First-principles data

Q: What does HSE06 (relaxed in HSE06) give for an O vacancy in amorphous InGaZnO4 (168-atom sample no. 8) (remark: a learned potential made the glass; not checked against measurements; the RPA puts such levels lower in energy; corrected for the glass's own relaxation)?
A: The depth of the thermodynamic transition level ε(+2/0) below the CBM, using the most stable site for each charge is -0.07 eV.

Task: estimate the HSE06 (relaxed in HSE06) result for O vacancy in amorphous In–Ga–Zn–O with a cation ratio In:Ga:Zn of 3:2:1 (N = 174 atoms, sample 8) (remark: a learned potential made the glass; not checked against measurements; the RPA puts such levels lower in energy).
Answer: depth of the thermodynamic transition level ε(+2/0) below the CBM, using the most stable site for each charge 0.05 eV

Task: estimate the r²SCAN result for a peroxo defect of charge +2 arising from hole self-trapping in noncrystalline In-Ga oxide (In:Ga molar ratio 1:2) (on atoms within a few Å of an O site at the VBM, initial O–Ga bond lengths 1.85, 1.89 and 1.92 Å) (remark: a learned potential made the glass; not checked against measurements, and a related check on crystals missed; one site in one model).
Answer: transition level (0/2+) below Ec 1.58 eV and transition level (0/2+) above Ev 0.29 eV

Q: What does r²SCAN give for substitutional F at the O site in a-InGaZnO with In:Ga:Zn = 10:1:1 (at the oxygen site whose three bonds to indium measured 2.01, 2.12 and 2.14 Å before defect formation) (remark: a learned potential made the glass; not checked against measurements; one site in one model; in a larger cell the conduction band may take its electrons)?
A: The transition level (-/+) below Ec is -0.99 eV.

Q: What does HSE06 (relaxed in HSE06) give for interstitial oxygen in amorphous indium gallium oxide (In:Ga = 3:1) (site that forms a peroxide in charge state 0, with one O bonded to Ga at 2.04 Å and In at 2.14 Å and the other to In at 2.16, 2.32 and 2.40 Å) (remark: a learned potential made the glass; not checked against measurements, and a related check on crystals missed; one site in one model)?
A: The acceptor level (-/0) below Ec is -0.05 eV, the double acceptor level (2-/-) below Ec is 1.04 eV, the transition level (2-/0) above Ev is 1.83 eV, the acceptor level (-/0) above Ev is 2.37 eV and the double acceptor level (2-/-) above Ev is 1.29 eV.

Q: What does HISS give for substitutional F at the O site in a-InGaZnO with In:Ga:Zn = 2:1:2 (O site, d(Ga–O) = 1.78, 1.91 Å and d(In–O) = 2.15 Å in the defect-free cell) (remark: a learned potential made the glass; not checked against measurements; one site in one model)?
A: The transition level (-/+) below Ec is -0.94 eV.

Q: What does HSE give for O vacancy in amorphous In–Zn–O with a cation ratio In:Zn of 1:2 (N = 156 atoms, sample 3) (remark: a learned potential made the glass; not checked against measurements; the RPA puts such levels lower in energy)?
A: The depth of the thermodynamic transition level ε(+2/0) below the CBM, using the most stable site for each charge is -0.30 eV.

Task: estimate the HSE06 (relaxed in HSE06) result for a single O2 molecule in an interstitial position in amorphous 5:1 Ga-Zn oxide (void-adjacent site, q = 0 geometry: triplet O2, d(O–Zn) = 2.46 Å, no metal bond on the second O) (remark: a learned potential made the glass; not checked against measurements, and a related check on crystals missed; one site in one model).
Answer: transition level (2-/0) below Ec 1.10 eV, acceptor level (-/0) below Ec 1.17 eV and double acceptor level (2-/-) below Ec 1.03 eV

Q: What does r²SCAN give for interstitial O in amorphous In-Ga oxide (In:Ga = 1:5) (at a site where it rests at charge 0 as a peroxide ion, with O bonded to Ga at 1.94 Å, Ga at 1.95 Å, and O bonded to Ga at 1.94 Å) (remark: a learned potential made the glass; not checked against measurements, and a related check on crystals missed; a single hole may be bound too weakly; one site in one model; includes a lasting rearrangement of the glass)?
A: The double acceptor level (2-/-) below Ec is 1.49 eV and the double acceptor level (2-/-) above Ev is 0.19 eV.

Task: estimate the HSE result for interstitial hydrogen in amorphous gallium zinc oxide (Ga:Zn = 2:1) (N = 168 atoms, sample 4) (remark: a learned potential made the glass; not checked against measurements; the RPA puts such levels lower in energy).
Answer: (+1/-1) transition level below the conduction band minimum (most stable site for each charge state, hydride only for charge -1) -0.29 eV and depth of the thermodynamic transition level ε(+1/-1) below the CBM, using the most stable site for each charge -0.27 eV

Q: What does DD-PBE0 give for N on O's site in amorphous In-Zn oxide (In:Zn = 5:1) (at an O site originally bonded to Zn at 1.87 Å, Zn at 1.91 Å, In at 2.03 Å) (remark: a learned potential made the glass; not checked against measurements, and a related check on crystals missed; one site in one model)?
A: The transition level (-/+) below Ec is 0.32 eV and the transition level (-/+) above Ev is 2.33 eV.

Q: What does HSE06 (relaxed in HSE06) give for substitutional N at the O site in a-InGaZnO with In:Ga:Zn = 1:1:2 (O site, d(Ga–O) = 1.79, 1.85 Å and d(Zn–O) = 1.94 Å in the defect-free cell) (remark: a learned potential made the glass; not checked against measurements, and a related check on crystals missed; one site in one model)?
A: The donor level (0/+) below Ec is 0.68 eV, the acceptor level (-/0) below Ec is 1.16 eV, the transition level (-/+) above Ev is 1.64 eV, the donor level (0/+) above Ev is 1.88 eV and the acceptor level (-/0) above Ev is 1.41 eV.

Task: estimate the DD-PBE0 result for a peroxo species hosting self-trapped holes (charge state +2) in the amorphous phase of Ga2O3 (on atoms within a few Å of an O site at the VBM, initial O–Ga bond lengths 1.87, 1.98 and 2.07 Å) (remark: a learned potential made the glass; not checked against measurements, and a related check on crystals missed; one site in one model).
Answer: transition level (0/2+) below Ec 2.74 eV and transition level (0/2+) above Ev 2.00 eV

Task: estimate the HISS result for one F atom replacing one O atom in amorphous In-Zn oxide (In:Zn atomic ratio 1:1) (O site, d(Zn–O) = 1.86, 1.88 Å and d(In–O) = 2.07 Å in the defect-free cell) (remark: a learned potential made the glass; not checked against measurements; one site in one model).
Answer: transition level (-/+) below Ec -0.35 eV

Task: estimate the HSE result for N on O's site in amorphous In-Zn oxide (In:Zn = 1:3) (at an O site originally bonded to Zn at 1.93 Å, Zn at 1.96 Å, In at 2.17 Å, Zn at 2.19 Å) (remark: a learned potential made the glass; not checked against measurements, and a related check on crystals missed; the RPA puts such levels lower in energy; one site in one model).
Answer: transition level (-/+) below Ec 0.43 eV

Q: What does r²SCAN give for a single O2 molecule in an interstitial position in amorphous 1:5 In-Zn oxide (at a site beside a void where it rests at charge 0 as a triplet O2 molecule, with O bonded to Zn at 2.27 Å, and O bonded to Zn at 2.34 Å, Zn at 2.50 Å) (remark: a learned potential made the glass; not checked against measurements, and a related check on crystals missed; one site in one model)?
A: The acceptor level (-/0) below Ec is 0.83 eV.